Calculated properties

| compound | symmetry | case | theory | remark | result | observed |
|---|---|---|---|---|---|---|
| GeSi5N8 | I-4, No. 82 | neutral silicon-site vacancy (site 1 of 2), 28-atom cell, from the pure elements | RPBE | doubtful: it includes the strain energy of another functional's geometry | formation energy 9.62 eV | - |
| AlGa4InSb6 | R3, No. 146 | neutral antimony-site vacancy (next to 4 Ga), 24-atom cell | DFT-PBEsol | - | mean outward shift of the defect site's first shell of neighbours -0.295 Å; largest shift of a host atom 0.858 Å | - |
| InGaSb2 | P3m1, No. 156 | (11-20) face, 8.8 Å film | AM05 | doubtful: it includes the strain energy of another functional's geometry | surface energy 0.32 J/m2 | - |
| SnSi2Ge3 | I-4m2 | - | GLLB-SC | - | hole mass (harmonic mean over directions) 0.104 m_e | - |
| B2 RhAl | Pm-3m, No. 221 | neutral antisite aluminum on the rhodium sublattice, 32-atom cell, Rh-rich | PET-OMat-S (machine-learned potential) | - | formation energy 4.86 eV | - |
| Cu2TlTe2 | I4/mmm | neutral Tl-on-Te antisite, 25-atom cell, from the pure elements | BLYP | doubtful: it includes the strain energy of another functional's geometry | formation energy 0.71 eV | - |
| barium monosilicide | - | slab model of the (001) surface, about 10 Å thick, with Sr for the outermost Ba | DFT-PBE | - | density of states within about 0.2 eV of the Fermi level 0.572 states/eV per atom | - |
| SnPbCs2IBr5 | Pmmm, No. 47 | - | revPBE+D3(BJ) | doubtful: the cell and its end members may not have kept one structure | energy of mixing from Cs2PbSnBr6 and Cs2PbSnI6 in the P4/mmm structure 14.11 meV/atom | - |
| zinc-blende indium phosphide | - | (110) face, 4.2 Å film | PBEsol+D3(BJ) | - | theoretical smallest direct gap 1.871 eV | bulk InP (zinc blende, F-43m): band gap = 1.34 eV (300 K) |
| In6Se5S | Cm, No. 8 | - | PBE+D3 | - | hole mass (harmonic mean over directions) 0.114 m_e | - |
| Mn3Pt2CoFe2 | C2/m, No. 12 | - | RPBE | - | net magnetic moment 2.27 μB/atom | - |
| In4Al2PSb5 | P3m1 | neutral Al vacancy (next to 3 P and 1 Sb), 36-atom cell | DFT-PBEsol | - | mean outward shift of the defect site's first shell of neighbours -0.379 Å; largest shift of a host atom 1.910 Å | - |
| AlInAsP | P3m1, No. 156 | neutral native phosphorus interstitial, 36-atom cell | DFT-r2SCAN | - | net spin moment of the cell 1.001 μB; largest spin moment on one atom 0.218 μB | - |
| SnZrS2Se2 | Pm, No. 6 | free-standing 2D crystal, 1 layer | DFT-HSE06 | doubtful | electron affinity 6.11 eV | - |
| SnSi2HfO8 | Pmmm, No. 47 | - | DFT-PBEsol | doubtful | energy of mixing from Sn3HfO8 and Si3HfO8 in the Pmmm structure 11.56 meV/atom | - |
| NbSi3C4 | P3m1, No. 156 | - | DFT-PBEsol | - | density of states within about 0.4 eV of the Fermi level 0.252 states/eV per atom | - |